Simulation summary

| Formula | Space group | System | Theory | Average H–Al bond length over 3 bonds to the defect H [Å] |
|---|---|---|---|---|
| wurtzite AlN | P6₃mc, hexagonal | hydrogen–gallium defect pair (Hᵢ–Ga_{Al}), charge state -1, Cs symmetry | RPBE at r²SCAN's lattice | 1.761 |